Calculated properties

With BLYP, we obtain for a (11-20)-oriented film of CuIrS2 (thickness t ≈ 14 Å (ordered-cell indices), Rh substitution at the outermost Ir sites) an IP of 4.93 eV.
With N12-SX, we obtain for a neutral missing Cl atom (V_Cl) in a sheet of cobaltic chloride (simulation box of 32 atoms) (remark: doubtful: the run may have ended in a false, metastable or unconverged electronic or spin state) an IP of 7.55 eV.
Calculations on a monoclinic GaAl2P2Sb(010) slab (Cm) (10.0 Å thick layer) with r2SCAN+SOC yield an IP of 5.48 eV.
With HSE06, we obtain for a two-dimensional crystal of monoclinic Pb4O2SBr2 (C2/m) (2-layer stack) an IP of 5.91 eV.